Task: estimate the DD-r2SCANH result for C24H22N2O4 (P-1) (at 1.5 GPa).
Answer: theoretical band gap 3.13 eV

Q: What does HSE06 give for Na2UF8 (I4/mmm)?
A: The theoretical band gap is 4.88 eV.